Sc3AsTe (P21/m, #11); DFT-r2SCAN (remark: metallic, and in good metals electrons carry most of the heat); Pugh's ductility index (B/G): 1.80; speed of sound (longitudinal): 5.13 km s⁻¹; transverse wave speed cT: 2.90 km s⁻¹; average sound speed v_avg: 3.22 km s⁻¹; θ_Debye: 339 K; minimum lattice thermal conductivity κ_min: 0.76 W m-1 K-1
HfIr4Zn2Ga (P4/mmm, #123); DFT-r2SCAN (remark: metallic, and in good metals electrons carry most of the heat); Pugh's ductility index (B/G): 2.30; speed of sound (longitudinal): 4.77 km s⁻¹; transverse wave speed cT: 2.50 km s⁻¹; average sound speed v_avg: 2.80 km s⁻¹; θ_Debye: 342 K; minimum lattice thermal conductivity κ_min: 0.91 W m-1 K-1
Rb2PdI2Br4 (I4/mmm); r2SCAN+rVV10; Pugh's ductility index (B/G): 2.89; speed of sound (longitudinal): 2.44 km s⁻¹; transverse wave speed cT: 1.19 km s⁻¹; average sound speed v_avg: 1.33 km s⁻¹; θ_Debye: 123 K; minimum lattice thermal conductivity κ_min: 0.26 W m-1 K-1
K3GdF6 (P21/c, #14); DFT-r2SCAN; Pugh's ductility index (B/G): 2.48; speed of sound (longitudinal): 3.86 km s⁻¹; transverse wave speed cT: 1.98 km s⁻¹; average sound speed v_avg: 2.21 km s⁻¹; θ_Debye: 248 K; minimum lattice thermal conductivity κ_min: 0.61 W m-1 K-1
SrY3V4O16 (P-4m2); DFT-r2SCAN; Pugh's ductility index (B/G): 3.20; speed of sound (longitudinal): 6.48 km s⁻¹; transverse wave speed cT: 3.05 km s⁻¹; average sound speed v_avg: 3.43 km s⁻¹; θ_Debye: 425 K; minimum lattice thermal conductivity κ_min: 1.2 W m-1 K-1
Sc2PtGa3 (P3m1, #156); DFT-r2SCAN (remark: metallic, and in good metals electrons carry most of the heat); Pugh's ductility index (B/G): 2.21; speed of sound (longitudinal): 4.55 km s⁻¹; transverse wave speed cT: 2.41 km s⁻¹; average sound speed v_avg: 2.70 km s⁻¹; θ_Debye: 307 K; minimum lattice thermal conductivity κ_min: 0.76 W m-1 K-1
BaAg2GeTe3Se (P1, #1); r2SCAN+rVV10; Pugh's ductility index (B/G): 2.51; speed of sound (longitudinal): 2.72 km s⁻¹; transverse wave speed cT: 1.39 km s⁻¹; average sound speed v_avg: 1.55 km s⁻¹; θ_Debye: 148 K; minimum lattice thermal conductivity κ_min: 0.31 W m-1 K-1
Na2SrMgBi2 (Pmc21); r2SCAN+rVV10; Pugh's ductility index (B/G): 1.94; speed of sound (longitudinal): 3.06 km s⁻¹; transverse wave speed cT: 1.69 km s⁻¹; average sound speed v_avg: 1.88 km s⁻¹; θ_Debye: 179 K; minimum lattice thermal conductivity κ_min: 0.37 W m-1 K-1
C8H7N5O2 (P-1, #2); r2SCAN+rVV10; Pugh's ductility index (B/G): 2.32; speed of sound (longitudinal): 3.51 km s⁻¹; transverse wave speed cT: 1.84 km s⁻¹; average sound speed v_avg: 2.05 km s⁻¹; θ_Debye: 285 K; minimum lattice thermal conductivity κ_min: 0.87 W m-1 K-1
BiGaRuO6 (P42nm, #102); DFT-r2SCAN; Pugh's ductility index (B/G): 1.99; speed of sound (longitudinal): 6.27 km s⁻¹; transverse wave speed cT: 3.44 km s⁻¹; average sound speed v_avg: 3.84 km s⁻¹; θ_Debye: 505 K; minimum lattice thermal conductivity κ_min: 1.4 W m-1 K-1
FePd3 (I4/mmm, #139); DFT-r2SCAN (remark: metallic, and in good metals electrons carry most of the heat); Pugh's ductility index (B/G): 3.00; speed of sound (longitudinal): 4.96 km s⁻¹; transverse wave speed cT: 2.38 km s⁻¹; average sound speed v_avg: 2.68 km s⁻¹; θ_Debye: 328 K; minimum lattice thermal conductivity κ_min: 0.92 W m-1 K-1
BaRhSn (P213, #198); DFT-r2SCAN (remark: metallic, and in good metals electrons carry most of the heat); Pugh's ductility index (B/G): 5.87; speed of sound (longitudinal): 3.04 km s⁻¹; transverse wave speed cT: 1.13 km s⁻¹; average sound speed v_avg: 1.29 km s⁻¹; θ_Debye: 123 K; minimum lattice thermal conductivity κ_min: 0.31 W m-1 K-1
BaSr2Pt9 (R-3m, #166); DFT-r2SCAN (remark: metallic, and in good metals electrons carry most of the heat); Pugh's ductility index (B/G): 2.38; speed of sound (longitudinal): 3.95 km s⁻¹; transverse wave speed cT: 2.05 km s⁻¹; average sound speed v_avg: 2.29 km s⁻¹; θ_Debye: 253 K; minimum lattice thermal conductivity κ_min: 0.62 W m-1 K-1
C8H20Cu3N2O14P4 (P-1, #2); r2SCAN+rVV10; Pugh's ductility index (B/G): 2.11; speed of sound (longitudinal): 4.89 km s⁻¹; transverse wave speed cT: 2.64 km s⁻¹; average sound speed v_avg: 2.95 km s⁻¹; θ_Debye: 418 K; minimum lattice thermal conductivity κ_min: 1.3 W m-1 K-1
HfP2 (hafnium diphosphide) (Pnma, #62); DFT-r2SCAN (remark: metallic, and in good metals electrons carry most of the heat); Pugh's ductility index (B/G): 1.45; speed of sound (longitudinal): 5.68 km s⁻¹; transverse wave speed cT: 3.40 km s⁻¹; average sound speed v_avg: 3.77 km s⁻¹; θ_Debye: 441 K; minimum lattice thermal conductivity κ_min: 1.1 W m-1 K-1
TaCoRuPt (Pmmm); DFT-r2SCAN (remark: metallic, and in good metals electrons carry most of the heat); Pugh's ductility index (B/G): 1.87; speed of sound (longitudinal): 5.29 km s⁻¹; transverse wave speed cT: 2.96 km s⁻¹; average sound speed v_avg: 3.29 km s⁻¹; θ_Debye: 405 K; minimum lattice thermal conductivity κ_min: 1.1 W m-1 K-1